DFT results

Li₂CaGd₃Ru₂O₁₂ [P1, No. 1]; DFT-r2SCAN (remark: the magnetic order is undecided); magnetic moment: 0.0 μB per atom
Mg-Hf-Rh compound Mg₃HfRh₄ [P4/mmm, No. 123]; DFT-r2SCAN; magnetic moment: 0.0 μB per atom
Nd2Cd7 [P-3m1]; DFT-r2SCAN (remark: 4f moments left out); magnetic moment: 0.0 μB per atom
Fe-Pt compound FePt₈ [I4/mmm, No. 139]; DFT-r2SCAN; magnetic moment: 0.7 μB per atom
tantalum tungsten boride (Ta₂WB₂) [P4/mbm, No. 127]; DFT-r2SCAN; magnetic moment: 0.0 μB per atom
Zr5Bi [C2/m]; DFT-r2SCAN; magnetic moment: 0.0 μB per atom
Dy-Ni-Ir compound Dy₂NiIr [P2₁/m, No. 11]; DFT-r2SCAN (remark: 4f moments left out); magnetic moment: 0.0 μB per atom
Gd-Ni-Al compound Gd₂Ni₂Al [Immm, No. 71]; r2SCAN+rVV10 (remark: the magnetic order is undecided); magnetic moment: 0.0 μB per atom